monoclinic HfO2 in P21/c, Ti on Hf's site next to interstitial O, in its lowest form at each charge; DFT-r2SCAN (remark: not checked against measurements); donor level (+/0) above Ev: 0.54 eV; pressure dependence of the (+1/0) level above EV, d(ET − EV)/dP: -36 meV/GPa; ∂(E_CBM − ε(+1/0))/∂P: 42 meV/GPa
gas-phase reaction LaCp2(NCO) → LaCp2 + NCO; a collision-limit estimate on ωB97M-V//PBE0-D3(BJ) (remark: not checked against measurements); upper-limit estimate of log10(k∞ / s⁻¹) at T = 200 °C: -40.3; upper-limit estimate of log10(k∞ / s⁻¹) at T = 300 °C: -30.2; upper-limit estimate of log10(k∞ / s⁻¹) at T = 400 °C: -23.2
HfO₂:Ti (12.5 cat%) in the monoclinic P21/c phase, fully relaxed, single Hf₂₈Ti₄O₆₄ SQS; r2SCAN+rVV10; average AIM (Bader) charge of Ti: 2.35 e; average AIM (Bader) charge of Hf: 2.72 e; average AIM (Bader) charge of O: -1.34 e
fluorinated m-ZrO₂(1̄11), F areal density 18.0 × 10¹⁴ cm⁻², reaction Zr* + F* + CH4(g) → Zr(CH3)* + HF(g) at a top Zr atom (originally bonded to already come out onto the surface, 6.4 Å from its site, and has 6 F), with surface reconstruction, 1.33 nm² surface cell; rev-vdW-DF2//r2SCAN+rVV10 (remark: not checked against measurements; includes a rearrangement of the surface; the surface has many rebuilt forms, and lower ones may exist; the surface is metastable, as it has a lower form); reaction energy of ligand uptake: 2.76 eV
OH-terminated amorphous SiO₂ (4.1 OH nm⁻²), surface O atom (bonded to H and Si, and to Al of the adsorbate; donating an H bond to O; 0.1 Å below the adsorbate-free surface's top heavy atom) beside intact adsorbed AlMe3, adsorbate coverage of 0.69 per nm²; r2SCAN on r2SCAN+rVV10 geometries (remark: one small patch, and a learned potential made the glass; the surface is metastable, as it has a lower form; at best metastable, as a reacted form is lower); initial-state Bader charge of O (no core hole): -1.57 e; O Bader charge (core-hole state, incl. hole charge): -0.92 e
Ta at the Σ9 (221)[1-10] symmetric tilt grain boundary in bcc Mo, one solute atom per 0.89 nm²; RPBE (remark: the same calculation in r2SCAN missed its lab check); min E_seg vs. substitutional solute in bulk Mo (E_seg < 0: segregation favored): -0.34 eV
pristine am-InGaZnO₄ surface, surface Zn atom (bonded to 3 O, and to O of the adsorbate; 1.6 Å below the adsorbate-free surface's top heavy atom) beside reacted hexafluoroacetylacetone (enol) (split into C5HF6O2 (on In and Zn) and H (on O)), adsorbate coverage of 0.86 per nm²; HSE06 ΔSCF on r2SCAN+rVV10 geometries (remark: its lab check passed, but had no case like this; one small patch, and a learned potential made the glass; its calibration, in a metal, may not carry over; other products may be lower); Zn 2p3/2 core ionization energy (relative to the vacuum level of the surface with no adsorbate, calibrated using one experimental peak): 1027.70 eV
CH2CHCH adsorbed on Si-terminated CoSi2(111) precovered with 16.1 Si per nm², 1.12 nm² cell; r2SCAN+rVV10//rev-vdW-DF2 (remark: the same calculation in rev-vdW-DF2 missed its lab check on clean surfaces); E_form using CH₄ gas and H₂ gas as references: 2.76 eV; change in E_ads with respect to the pristine surface (positive = less strongly bound): -0.11 eV
the gas-phase silylation MoCl4 + Si2H6 → Mo(SiH3)Cl3 + SiH3Cl; ωB97M-V//ωB97X-D3(BJ) (remark: not checked against measurements); ΔrH(298 K): -17.9 kJ/mol; Gibbs free energy change for the reaction at 100 °C and 1 bar: -21.8 kJ/mol; Gibbs free energy change for the reaction at 200 °C and 1 bar: -22.6 kJ/mol; Gibbs free energy change for the reaction at 300 °C and 1 bar: -23.3 kJ/mol; Gibbs free energy change for the reaction at 400 °C and 1 bar: -24.0 kJ/mol
reaction H2* + O* → OH* + H* on Ru/Si-terminated CsCl-type RuSi(110); r2SCAN+rVV10//rev-vdW-DF2 (remark: not checked against measurements); reaction energy for separately adsorbed reactants and products: 0.10 eV
perovskite-type CaTiO₃, (111) film at +2% biaxial strain, space group Pc, pseudocubic axes a ≤ b ≤ c, single domain at 0 K and fixed strain; DFT-PBEsol (remark: the same calculation in r2SCAN+rVV10 missed its lab check; the cell is polar, so this may be a frozen ferroelectric's response; r2SCAN+rVV10 overestimates undoped CaTiO3's permittivity); static relative permittivity εr (lowest principal value): 85.2; intermediate principal value of the static permittivity tensor: 235; maximum principal static relative permittivity: 256
gas-phase abstraction CuI + H → Cu + HI; transition-state theory with Eckart tunneling on r2SCAN-D4//ωB97X-D3(BJ) (remark: not checked against measurements; in ωB97M-V at 300 °C it's limited by collisions, so only an upper bound; overstated, as the saddle lies below the reactants; the pair may be trapped as a complex); log₁₀ of the second-order rate constant (cm³ molecule⁻¹ s⁻¹) in the infinite-pressure limit at 100 °C: -8.7; log₁₀ of the second-order rate constant (cm³ molecule⁻¹ s⁻¹) in the infinite-pressure limit at 200 °C: -8.6; log₁₀ of the second-order rate constant (cm³ molecule⁻¹ s⁻¹) in the infinite-pressure limit at 300 °C: -8.6; log₁₀ of the second-order rate constant (cm³ molecule⁻¹ s⁻¹) in the infinite-pressure limit at 400 °C: -8.6
non-crystalline MgAl₂O₄, reaction Mg-O + H2O → Mg-OH + H-O of one molecule with one Mg-O bond, at a representative 2.08 Å Mg–O bond, with the attacked Mg coordinated by 5 O, and the leaving O by 1 Al and 3 Mg at 89°, 109° and 128° to that bond; r2SCAN+rVV10 (remark: a learned potential made the glass); calculated Γ-point band gap of the cell before the molecule is introduced: 3.99 eV; calculated Γ-point electronic gap of the cell in the initial state (molecule in place, not yet reacted): 4.02 eV; calculated Eg(Γ) at the transition state: 4.23 eV; calculated zone-centre energy gap of the cell at the product geometry: 4.17 eV
the gas-phase reaction Zr(MeCp)(NH2)3 → Zr(MeCp)(NH2)2 + NH2; a collision-limit estimate on ωB97M(2)//PBE0-D3(BJ) (remark: not checked against measurements); upper-limit estimate of log10(k∞ / s⁻¹) at T = 200 °C: -25.2; upper-limit estimate of log10(k∞ / s⁻¹) at T = 300 °C: -17.6; upper-limit estimate of log10(k∞ / s⁻¹) at T = 400 °C: -12.2
amorphous Ta₂O₅ surface with an OH density of 4.7 nm⁻², MoCl5 adsorbed on a full inhibitor layer of acetic acid (bound by AcOH + OH* → C2H3O2* + H2O; 3.9 per nm²), less one molecule per cell,, slab cell with a surface area of 1.27 nm²; transition-state theory on rev-vdW-DF2//r2SCAN+rVV10 (remark: not checked against measurements; one patch of a glass that a learned potential made; the slab has a lower form; with estimated vibrations); Arrhenius activation energy of molecular desorption at 400 °C: 1.41 eV; 250 °C rate constant for desorption as the intact molecule, as log10(k/s⁻¹): 3.7; 400 °C rate constant for desorption as the intact molecule, as log10(k/s⁻¹): 6.7; 550 °C rate constant for desorption as the intact molecule, as log10(k/s⁻¹): 8.6
wz-GaN:Ca,Ta with 33.3% Ca and 16.7% Ta as percentages of all cation sites, fully relaxed, single Ga₂₄Ca₁₆Ta₈N₄₈ SQS; DFT (LDA) (remark: not checked against measurements); longitudinal bulk acoustic wave velocity along the c axis, open circuit: 5.16 km s⁻¹